{"formula": "GaF3(01-12), fivefold site", "case": "reaction Ga(NH2)2* + F* + NH3(g) → Ga(NH2)3* + HF(g) at a top Ga atom (originally bonded to 5 F), 2.01 nm² cell", "xc": "RPBE//r2SCAN+rVV10", "remark": "not checked against measurements; a state may be metastable", "energy change on ligand uptake [eV]": 0.53}
{"formula": "MgF2(110)", "case": "reaction Mg(OCH3)* + F* + Si(CH3)3(OCH3)(g) → Mg(OCH3)2* + SiF(CH3)3(g) at a top Mg atom (originally bonded to 5 F), 1.58 nm² cell", "xc": "rev-vdW-DF2//r2SCAN+rVV10", "remark": "not checked against measurements; a state may be metastable", "energy change on ligand uptake [eV]": 0.18}